HSE06 gives tetragonal ordered In<sub>0.25</sub>Al<sub>0.75</sub>Sb (I-42m, #121) (remark: doubtful: it includes the strain energy of another functional's geometry) a heat of formation of -0.27 eV/atom.

AM05 predicts that trigonal Ga<sub>4</sub>In<sub>2</sub>PSb<sub>5</sub> (P3m1, #156) (biaxially strained by +1.2% in the (11-20) plane) has a computed VBM–CBM gap of 0.00 eV.

PBEsol predicts that trigonal In<sub>2</sub>GaN<sub>3</sub> (P3m1, #156) has a V/N of 14.1 Å³ per atom.

MACE-MPA-0 (machine-learned potential) gives tetragonal TaRhCoMn (I-4m2, #119) a Hill-averaged shear modulus G<sub>H</sub> of 70.05 GPa, a Young's modulus (Voigt–Reuss–Hill average) of 184.8 GPa, a maximum zone-centre vibrational frequency of the computational cell of 228.4 cm^-1, a Poisson's ratio ν<sub>H</sub> in the Hill approximation of 0.319, a polycrystalline longitudinal sound velocity of 4.732 km/s and a transverse sound velocity v<sub>t</sub> of the polycrystalline aggregate of 2.439 km/s.